B3LYP-D4/C-PCM with no outer waters gives [Cr(CH3N5)(OH)(H2O)4]2+ in water (octahedral, quartet, ligand bound by 1 ring N, protonated at ring N; ligand, in any protonation state: 5-aminotetrazolate) a r(Cr–N_ring) of 2.043 Å, a length of the Cr–O(H) bond of 1.864 Å, a min. Cr–water bond length of 2.024 Å and a d_max(Cr–OH2) of 2.070 Å.

B3LYP-D4/C-PCM with no outer waters predicts that [Cr(C6H5N3)(OH)(H2O)4]2+ in water (octahedral, quartet, ligand bound by 1 ring N, protonated at ring N; ligand, in any protonation state: benzotriazole) has a r(Cr–N_ring) of 2.047 Å, a length of the Cr–O(H) bond of 1.854 Å, a min. Cr–water bond length of 2.023 Å and a d_max(Cr–OH2) of 2.083 Å.